Computed values

Compound, Symmetry, System, Method, Density of states N(E) averaged over approximately EF ± 0.4 eV [states/eV per atom]
LiZn2GaAl, F222, -, optPBE-vdW, 0.384
Pt10RhIr, "C2/m, no. 12", +3% isotropic strain within the (001) plane, r2SCAN+SOC, 1.405